Calculated properties

| Compound | System | Functional | Remark | Axial ⁹¹Zr hyperfine coupling b (A∥ = a + 2b) [MHz] |
|---|---|---|---|---|
| baddeleyite (ZrO₂) | nitrogen at the oxygen position complexed with nitrogen at the oxygen position, charge -1, spin 1/2, on the O site with 4 Zr at a mean 2.21 Å and the O site with 4 Zr at a mean 2.21 Å, about Ci symmetry, nucleus: Zr with 6 O at 2.07 to 2.27 Å and 1 N at 2.27 Å, 2.27 Å from the atom with the most spin, mean of 2 alike | HSE06 | this charge is never the stable one; the isotropic part lacks core polarization | -3.25 |